Calculated properties

| Crystal | Symmetry | Method | Electron band mass [m_0] |
|---|---|---|---|
| YBiSe$_3$ | R3m, rhombohedral | HSE06 + spin-orbit coupling | 0.47 |
| Ba$_4$Cu$_2$Sc$_2$O$_9$ | Fmmm, orthorhombic | r2SCAN | 8.00 |
| Sm(NH$_2$SO$_3$)$_3$·2H$_2$O | P-1, triclinic | r²SCAN+rVV10 | 0.85 |
| silicon monoselenide | Cmc2$_1$, orthorhombic | r²SCAN+rVV10 | 0.42 |
| EuLuCuS$_3$ | Cmcm, orthorhombic | r2SCAN | 0.83 |
| C$_{14}$H$_{13}$IN$_2$PdS | P-1, triclinic | r²SCAN+rVV10 | 16.00 |
| Na$_2$CaP$_2$S$_6$·8H$_2$O | C2/c, monoclinic | r²SCAN+rVV10 | 1.10 |
| BePuF5 | C2/c | r2SCAN | 41.00 |
| Na$_3$La$_2$HoSe$_6$ | C2/m, monoclinic | r²SCAN+rVV10 | 0.59 |
| Li$_2$MoO$_3$(TeO$_3$) | P2$_1$/c, monoclinic | r2SCAN | 5.20 |
| Ac4O2S3F2 | P-3m1 | r2SCAN | 0.83 |
| C$_{18}$H$_{20}$N$_2$NiO$_4$ | P-1, triclinic | r²SCAN+rVV10 | 38.00 |